Zn3Mg8Ba3 (space group Immm, no. 71) was studied in r²SCAN, where its bulk modulus B equals 26 GPa.
C4H8CaO10P2 (space group P2/c, no. 13) was studied in r2SCAN+rVV10, where its calculated density equals 2.15 g cm⁻³.
Within r2SCAN+rVV10, Na2FrSbS4 (space group I-42m, no. 121) is found to have a V/N of 30 Å^3/atom.
SrZnAl (space group C2/m) was studied in r²SCAN, where its ω_p equals 3.89 eV, its rms band velocity at the Fermi level equals 5.08 ×10⁵ m/s, its λ × ρ_0 equals 18.3 ×10⁻¹⁶ Ω m², its ω_p,min equals 3.08 eV, its maximum Drude plasma frequency equals 4.35 eV and its resistivity scaling figure of merit ρλ for the best axis equals 15.2 ×10⁻¹⁶ Ω m².
Within r²SCAN, LaGdCu2O2Se2 (space group P4mm) is found to have a Se 4p orbital occupancy per atom of 4.8 and a barycentre of the filled part of the Se 4p band referenced to the valence band edge E_v of -3.66 eV.
Ga5Cu2Ba (space group Immm, no. 71) was studied in r²SCAN, where its ε_2 at 3 eV excluding the intraband (Drude) term equals 14 and its ε_2 at 5 eV excluding the intraband (Drude) term equals 5.4.
Within r2SCAN+rVV10, CuRb2Cs3Sb2 (space group R-3m, no. 166) is found to have a Cs 5p orbital occupancy per atom of 6.0, a barycentre of the filled part of the Cs 5p band referenced to the valence band edge E_v of -10.10 eV, a Rb 4p orbital occupancy per atom of 6.0, a barycentre of the filled part of the Rb 4p band referenced to the valence band edge E_v of -12.72 eV, a Cu 3d orbital occupancy per atom of 9.8 and a barycentre of the filled part of the Cu 3d band referenced to the valence band edge E_v of -1.99 eV.
PuPb2KBr8 (space group P2/m, no. 10) was studied in r2SCAN+rVV10, where its effective mass of electrons equals 6.00 m0.
GaV4C2P (space group P-6m2, no. 187) was studied in r²SCAN, where its ε_2 at 0.5 eV excluding the intraband (Drude) term equals 49, its ε_2 at 0.75 eV excluding the intraband (Drude) term equals 29, its ε_2 at 1 eV excluding the intraband (Drude) term equals 37, its ε_2 at 1.25 eV excluding the intraband (Drude) term equals 30, its ε_2 at 1.5 eV excluding the intraband (Drude) term equals 32 and its ε_2 at 2 eV excluding the intraband (Drude) term equals 20.
Within r2SCAN + spin-orbit coupling, UPb2Li2S6 (space group C2/m, no. 12) is found to have an energy separation of the spin-split valence bands of 0.00 meV, a coefficient α of the SOC-induced valence-band spin splitting of 0.00 eV Å, a conduction-electron spin splitting of 0.00 meV and a spin-splitting coefficient α for conduction electrons of 0.00 eV Å.
Within r2SCAN+rVV10, SnLaSe (space group P4/nmm, no. 129) is found to have an ω_p of 4.83 eV, an rms band velocity at the Fermi level of 7.39 ×10⁵ m/s, a λ × ρ_0 of 19.3 ×10⁻¹⁶ Ω m², an ω_p,min of 1.28 eV, a maximum Drude plasma frequency of 5.85 eV and a resistivity scaling figure of merit ρλ for the best axis of 13.6 ×10⁻¹⁶ Ω m².
Within r²SCAN, V3Ta3Sb2 (space group R32, no. 155) is found to have a size of the V NMR quadrupolar coupling C_Q of 4.66 MHz, a highest nuclear quadrupole resonance frequency of vanadium of 0.999 MHz, a principal component of the electric field gradient at the antimony site of 0.64 ×10²¹ V/m², an asymmetry parameter η of the Sb EFG tensor of 0.00, a size of the Sb NMR quadrupolar coupling C_Q of 8.43 MHz and a highest nuclear quadrupole resonance frequency of antimony of 2.53 MHz.
RuOF (space group P2_1/c, no. 14) was studied in r²SCAN, where its absorption cross section per unit volume of a small sphere in water from 400 to 700 nm equals 24 μm²/μm³ and its absorption cross section per unit volume of a small sphere in water from 700 to 1350 nm equals 9.5 μm²/μm³.
IrEuP (space group P2_13, no. 198) was studied in r²SCAN, where its d ln M/d ln V equals 0.07 and its bulk modulus equals 117 GPa.
Within r2SCAN+rVV10, C4H14F4N2O2V (space group P-1) is found to have a NN H–O separation of 0.97 angstrom, a NN N–H separation of 1.03 angstrom, a NN H–C separation of 1.09 angstrom, a NN H–F separation of 1.57 angstrom and a NN V–O separation of 1.62 angstrom.
SnCu3 (space group R-3m, no. 166) was studied in r²SCAN, where its absorption cross section per unit volume of a small sphere in water from 400 to 700 nm equals 13 μm²/μm³ and its absorption cross section per unit volume of a small sphere in water from 700 to 1350 nm equals 2.8 μm²/μm³.